Simulation summary

Task: estimate the HSE06 on r²SCAN geometries result for an In atom (bonded to 5 O; to 6 O without the defect; 2.47 Å from the defect) at an O vacancy holding one H (charge +1; as H on metal; the missing O was bonded to 3 In and 1 Zn; nearest metals Zn at 1.8 Å, In at 2.1 Å, In at 2.4 Å, In at 2.5 Å and Ga at 3.6 Å) in amorphous InGaZnO4 (remark: such values missed their lab check, which had only other elements; a learned potential made the glass).
Answer: ¹¹⁵In NMR quadrupolar coupling parameter C_Q -207 MHz

Q: What does HSE06 on r²SCAN geometries give for an In atom (bonded to 6 O; 2.68 Å from the defect) at interstitial H (charge -1; as a hydroxyl; nearest metals Zn at 2.6 Å, In at 2.6 Å, In at 2.7 Å, Ga at 2.8 Å and Ga at 3.1 Å) in amorphous In-Ga-Zn oxide (In:Ga:Zn = 4:2:3) (remark: such values missed their lab check, which had only other elements; a learned potential made the glass; it may ionize in a larger cell; metals trap two of the electrons, and in HSE06 such forms are almost never as stable as charge +1)?
A: The ¹¹⁵In NMR quadrupolar coupling parameter C_Q is 136 MHz.

Q: What does LAK on r²SCAN geometries give for an In atom (bonded to 6 O; to 5 O without the defect; 3.04 Å from the defect) at an O vacancy holding two H (charge +2; as one H on metal and a hydroxyl; the missing O was bonded to 1 In and 2 Ga; nearest metals In at 1.8 Å, Ga at 1.8 Å, Ga at 2.7 Å, Ga at 2.9 Å and Ga at 3.5 Å) in amorphous In-Ga mixed oxide with a molar In-to-Ga ratio of 3:1 (remark: such values missed their lab check, which had only other elements; a learned potential made the glass; the sign means little, as η is near 1)?
A: The ¹¹⁵In NMR quadrupolar coupling parameter C_Q is 184 MHz.

Task: estimate the HSE06 on r²SCAN geometries result for an In atom (bonded to 6 O; 3.83 Å from the defect) at an O vacancy holding one H (charge +1; as H on metal; the missing O was bonded to 2 In and 2 Ga; nearest metals In at 2.0 Å, Ga at 2.3 Å, In at 2.3 Å, Ga at 2.4 Å and In at 2.9 Å) in amorphous In-Ga-Zn-O (In:Ga:Zn = 3:2:1) (remark: such values missed their lab check, which had only other elements; a learned potential made the glass; the sign means little, as η is near 1).
Answer: ¹¹⁵In NMR quadrupolar coupling parameter C_Q 352 MHz

Task: estimate the LAK on r²SCAN geometries result for an In atom (bonded to 6 O; 3.81 Å from the defect) at an O vacancy (charge 0; the missing O was bonded to 3 In and 1 Zn; nearest metals In at 1.7 Å, In at 1.8 Å, In at 2.7 Å, Zn at 2.7 Å and In at 3.6 Å) in amorphous In-Ga-Zn-O (In:Ga:Zn = 5:1:3) (remark: such values missed their lab check, which had only other elements; a learned potential made the glass).
Answer: ¹¹⁵In NMR quadrupolar coupling parameter C_Q 32 MHz

Q: What does r²SCAN with semicore states give for an In atom (bonded to 6 O at 2.11 to 2.32 Å) in amorphous In-Ga-Zn oxide (In:Ga:Zn = 1:1:2) (defect-free, quenched sample 4) (remark: such values missed their lab check, which had only other elements; a learned potential made the glass)?
A: The ¹¹⁵In NMR quadrupolar coupling parameter C_Q is 195 MHz.

Task: estimate the HSE06 on r²SCAN geometries result for an In atom (bonded to 5 O; 2.60 Å from the defect) at interstitial H (charge +1; as a hydroxyl; nearest metals In at 2.6 Å, Zn at 2.7 Å, In at 2.7 Å, In at 2.7 Å and In at 2.8 Å) in amorphous In-Ga-Zn oxide (In:Ga:Zn = 2:1:2) (remark: such values missed their lab check, which had only other elements; a learned potential made the glass).
Answer: ¹¹⁵In NMR quadrupolar coupling parameter C_Q -164 MHz

Q: What does HSE06 on r²SCAN geometries give for an In atom (bonded to 6 O; 2.48 Å from the defect) at interstitial H (charge -1; as H on metal; nearest metals Zn at 1.7 Å, In at 2.3 Å, In at 2.4 Å, In at 2.5 Å and In at 3.0 Å) in amorphous In-Ga-Zn-O (In:Ga:Zn = 4:1:1) (remark: such values missed their lab check, which had only other elements; a learned potential made the glass; usually not the lowest form at this charge; includes a lasting rearrangement of the glass)?
A: The ¹¹⁵In NMR quadrupolar coupling parameter C_Q is 205 MHz.

Q: What does HSE06 on r²SCAN geometries give for an In atom (bonded to 4 O at 2.01 to 2.12 Å) in amorphous In-Ga-Zn-O (In:Ga:Zn = 2:1:1) (defect-free quenched configuration #7) (remark: such values missed their lab check, which had only other elements; a learned potential made the glass)?
A: The ¹¹⁵In NMR quadrupolar coupling parameter C_Q is -277 MHz.

Task: estimate the DFT-r2SCAN result for an In atom (bonded to 5 O; 3.56 Å from the defect) at an O vacancy holding one H (charge +1; as H on metal; the missing O was bonded to 4 In; nearest metals In at 2.1 Å, In at 2.2 Å, In at 2.6 Å, In at 3.0 Å and In at 3.5 Å) in amorphous In-Zn oxide (In:Zn = 2:1) (remark: such values missed their lab check, which had only other elements; a learned potential made the glass).
Answer: ¹¹⁵In NMR quadrupolar coupling parameter C_Q 333 MHz and electric field gradient asymmetry parameter 0.76

Q: What does LAK on r²SCAN geometries give for an In atom (bonded to 6 O; 3.99 Å from the defect) at an O vacancy (charge 0; the missing O was bonded to 1 In and 2 Ga; nearest metals Ga at 2.0 Å, In at 2.1 Å, Ga at 2.3 Å, In at 2.4 Å and In at 3.2 Å) in amorphous In-Ga mixed oxide with a molar In-to-Ga ratio of 2:1 (remark: such values missed their lab check, which had only other elements; a learned potential made the glass)?
A: The ¹¹⁵In NMR quadrupolar coupling parameter C_Q is -129 MHz.

Task: estimate the DFT-r2SCAN result for an In atom (bonded to 5 O; 3.33 Å from the defect) at an O vacancy holding one H (charge +1; as H on metal; the missing O was bonded to 4 Zn; nearest metals Zn at 1.8 Å, Zn at 1.8 Å, Zn at 2.4 Å, Zn at 2.9 Å and Zn at 3.1 Å) in amorphous In-Zn mixed oxide with a molar In-to-Zn ratio of 1:5 (remark: such values missed their lab check, which had only other elements; a learned potential made the glass).
Answer: ¹¹⁵In NMR quadrupolar coupling parameter C_Q 92 MHz and electric field gradient asymmetry parameter 0.86

Q: What does LAK on r²SCAN geometries give for an In atom (with a share of the trapped electrons; neighbours O at 2.11, 2.20, 2.27 and 2.41 Å; nearest metal In at 2.93 Å; 3.32 Å from the defect) at interstitial H (charge -1; as a hydroxyl; nearest metals Ga at 2.5 Å, In at 2.6 Å, Ga at 2.8 Å, In at 3.2 Å and In at 3.3 Å) in amorphous In-Ga mixed oxide with a molar In-to-Ga ratio of 1:1 (remark: such values missed their lab check, which had only other elements; a learned potential made the glass; metals trap two of the electrons, and in HSE06 such forms are almost never as stable as charge +1)?
A: The ¹¹⁵In NMR quadrupolar coupling parameter C_Q is 307 MHz and the electric field gradient asymmetry parameter is 0.04.

Q: What does DFT-r2SCAN give for an In atom (bonded to 5 O; 4.00 Å from the defect) at an O vacancy (charge +2; the missing O was bonded to 3 Ga; nearest metals Ga at 1.9 Å, Ga at 1.9 Å, Ga at 2.4 Å, Zn at 2.7 Å and Zn at 3.1 Å) in amorphous In-Ga-Zn-O (In:Ga:Zn = 1:3:2) (remark: such values missed their lab check, which had only other elements; a learned potential made the glass; the sign means little, as η is near 1)?
A: The ¹¹⁵In NMR quadrupolar coupling parameter C_Q is -150 MHz and the electric field gradient asymmetry parameter is 0.92.

Task: estimate the DFT-r2SCAN result for an In atom (bonded to 5 O at 2.02 to 2.30 Å) (the higher in coupling of 2 such) in amorphous In-Zn mixed oxide with a molar In-to-Zn ratio of 1:1 (defect-free quenched configuration #1) (remark: such values missed their lab check, which had only other elements; a learned potential made the glass).
Answer: ¹¹⁵In NMR quadrupolar coupling parameter C_Q -180 MHz and electric field gradient asymmetry parameter 0.63

Task: estimate the DFT-r2SCAN result for an In atom (bonded to 5 O at 2.09 to 2.27 Å) in amorphous In-Ga-Zn oxide (In:Ga:Zn = 2:2:1) (defect-free, quenched sample 6) (remark: such values missed their lab check, which had only other elements; a learned potential made the glass).
Answer: ¹¹⁵In NMR quadrupolar coupling parameter C_Q 171 MHz and electric field gradient asymmetry parameter 0.83

Task: estimate the LAK on r²SCAN geometries result for an In atom (bonded to 5 O; 3.07 Å from the defect) at interstitial H (charge -1; as a hydroxyl; nearest metals In at 2.5 Å, Zn at 2.7 Å, In at 2.8 Å, In at 2.8 Å and In at 3.1 Å) in amorphous In-Ga-Zn-O (In:Ga:Zn = 2:1:3) (remark: such values missed their lab check, which had only other elements; a learned potential made the glass; it may ionize in a larger cell; metals trap two of the electrons, and in HSE06 such forms are almost never as stable as charge +1; includes a lasting rearrangement of the glass; the sign means little, as η is near 1).
Answer: ¹¹⁵In NMR quadrupolar coupling parameter C_Q -272 MHz

Task: estimate the HSE06 on r²SCAN geometries result for an In atom (bonded to 5 O at 2.12 to 2.17 Å) in amorphous In-Ga-Zn-O (In:Ga:Zn = 3:1:1) (defect-free quenched configuration #3) (remark: such values missed their lab check, which had only other elements; a learned potential made the glass).
Answer: ¹¹⁵In NMR quadrupolar coupling parameter C_Q 235 MHz

Q: What does DFT-r2SCAN give for an In atom (bonded to 5 O; to 6 O without the defect; 2.88 Å from the defect) at an O vacancy holding one H (charge +1; as H on metal; the missing O was bonded to 4 In; nearest metals In at 1.9 Å, In at 2.2 Å, In at 2.5 Å, Zn at 2.9 Å and In at 2.9 Å) in amorphous In-Zn mixed oxide with a molar In-to-Zn ratio of 1:2 (remark: such values missed their lab check, which had only other elements; a learned potential made the glass)?
A: The ¹¹⁵In NMR quadrupolar coupling parameter C_Q is 230 MHz and the electric field gradient asymmetry parameter is 0.46.

Task: estimate the LAK on r²SCAN geometries result for an In atom (bonded to 6 O at 2.06 to 2.31 Å) in amorphous In-Ga-Zn-O (In:Ga:Zn = 2:3:1) (defect-free quenched configuration #2) (remark: such values missed their lab check, which had only other elements; a learned potential made the glass; the sign means little, as η is near 1).
Answer: ¹¹⁵In NMR quadrupolar coupling parameter C_Q 200 MHz

Q: What does DFT-r2SCAN give for an In atom (bonded to 6 O; 2.88 Å from the defect) at interstitial H (charge -1; as a hydroxyl; nearest metals In at 2.6 Å, In at 2.7 Å, In at 2.8 Å, In at 2.9 Å and In at 2.9 Å) in amorphous In-Zn mixed oxide with a molar In-to-Zn ratio of 5:1 (remark: such values missed their lab check, which had only other elements; a learned potential made the glass; it may ionize in a larger cell; metals trap two of the electrons, and in HSE06 such forms are almost never as stable as charge +1; includes a lasting rearrangement of the glass)?
A: The ¹¹⁵In NMR quadrupolar coupling parameter C_Q is 202 MHz and the electric field gradient asymmetry parameter is 0.36.

Task: estimate the DFT-r2SCAN result for an In atom (neighbours O at 2.05, 2.13, 2.17 and 2.20 Å; H at 1.82 Å; nearest metal In at 3.24 Å; 1.82 Å from the defect) at interstitial H (charge -1; as H on metal; nearest metals In at 1.8 Å, In at 2.0 Å, In at 2.5 Å, In at 3.3 Å and In at 3.7 Å) in In$_{2}$O$_{3}$ in the amorphous state (remark: such values missed their lab check, which had only other elements; a learned potential made the glass; usually not the lowest form at this charge; the sign means little, as η is near 1).
Answer: ¹¹⁵In NMR quadrupolar coupling parameter C_Q -132 MHz and electric field gradient asymmetry parameter 0.91

Q: What does HSE06 on r²SCAN geometries give for an In atom (with a share of the trapped electrons; neighbours O at 2.13, 2.13, 2.22, 2.52 and 2.63 Å; nearest metal In at 3.15 Å; 1.77 Å from the defect) at an O vacancy (charge 0; the missing O was bonded to 3 In; nearest metals In at 1.8 Å, In at 1.8 Å, In at 2.1 Å, Ga at 3.6 Å and Zn at 3.7 Å) in amorphous In-Ga-Zn oxide (In:Ga:Zn = 3:1:2) (remark: such values missed their lab check, which had only other elements; a learned potential made the glass)?
A: The ¹¹⁵In NMR quadrupolar coupling parameter C_Q is 189 MHz and the electric field gradient asymmetry parameter is 0.72.

Task: estimate the HSE06 on r²SCAN geometries result for an In atom (bonded to 5 O at 2.12 to 2.37 Å) in amorphous In-Ga-Zn-O (In:Ga:Zn = 1:1:4) (defect-free quenched configuration #3) (remark: such values missed their lab check, which had only other elements; a learned potential made the glass).
Answer: ¹¹⁵In NMR quadrupolar coupling parameter C_Q -207 MHz